[PBE0-D3(BJ)//ωB97X-D3(BJ)] gas-phase reaction e + HfCl2(NH3) → HfCl(NH3) + Cl⁺ + 2e (remark: not checked against measurements): thermodynamic energy threshold E_thr at 0 K = 17.96 eV